Calculated properties

LDA run on Ge in Si(001) at −0.5% strain under Te at Δμ = −0.7 eV finished: E_surf = 1.03 J m-2, distance to the nearest phase transition = 0.36 eV, energy change on segregation = -0.0197 eV
r²SCAN run on Sn in Si(001) at +3% strain under Cl at Δμ = −0.1 eV finished: E_surf = 0.479 J m-2, chemical potential at which the surface clears = -1.02 eV, distance to the nearest phase transition = 0.90 eV, energy change on segregation = -0.0849 eV
r²SCAN run on bismuth in germanium (001) strained by +2% and exposed to arsenic at Δμ = −0.32 eV finished: E_surf = 0.753 J m-2, chemical potential at which the surface clears = -0.615 eV, distance to the nearest phase transition = 0.29 eV, energy change on segregation = -1.87 eV